DFT results

Q: What does LDA give for orthorhombic Pt₅Fe (space group Cmmm) (moments aligned ferromagnetically)?
A: The density of states within about 0.4 eV of the Fermi energy is 1.027 states/eV per atom, the spin polarization around the Fermi energy is -20.41 % and the largest atomic spin magnetic moment is 3.136 μB.

Task: estimate the HSE12s result for monoclinic Au₃Cu₅Co₂Fe₂ (space group Cm) ((001) plane strained biaxially by -1%).
Answer: density of states within about 0.4 eV of the Fermi energy 0.236 states/eV per atom, spin polarization around the Fermi energy -8.31 % and largest atomic spin magnetic moment 3.520 μB

Task: estimate the r2SCAN result for orthorhombic ZnEu (space group Pnma) (in the unit cell of EuAg).
Answer: density of states within about 0.4 eV of the Fermi energy 2.002 states/eV per atom, spin polarization around the Fermi energy 70.98 %, G_VRH 10.80 GPa, VRH Young's modulus 28.46 GPa, largest atomic spin magnetic moment 6.989 μB and Poisson's ratio (Voigt–Reuss–Hill average) 0.318

Q: What does HSE06 give for orthorhombic Ga₂IrO₆ (space group Pnnm) (under uniaxial strain of +2% in the [100] direction) (remark: doubtful: the average over energy may be far from the value at the Fermi level itself, and can even change the other way)?
A: The density of states within about 0.4 eV of the Fermi energy is 0.126 states/eV per atom.

Task: estimate the PBEsol result for orthorhombic Ti₃Zr₃C₂N₄ (space group Pmm2) (under uniaxial strain of -2.4% in the [010] direction).
Answer: density of states within about 0.4 eV of the Fermi energy 0.318 states/eV per atom, strain energy 11.08 meV atom⁻¹ and uniaxial stress σ (positive in tension) -13.82 GPa

Task: estimate the mBEEF result for trigonal Cu₃FeC₆N₆ (space group P3̄1m).
Answer: density of states within about 0.4 eV of the Fermi energy 0.306 states/eV per atom, spin polarization around the Fermi energy -63.36 % and largest atomic spin magnetic moment 0.253 μB

Task: estimate the rev-vdW-DF2 result for cubic elemental phosphorus (space group Pa3̄) (at a pressure of 6 GPa) (remark: doubtful).
Answer: density of states within about 0.4 eV of the Fermi energy 0.359 states/eV per atom

Q: What does SG4 give for rhombohedral RhIr₃LaCa (space group R3̄m)?
A: The density of states within about 0.4 eV of the Fermi energy is 0.812 states/eV per atom.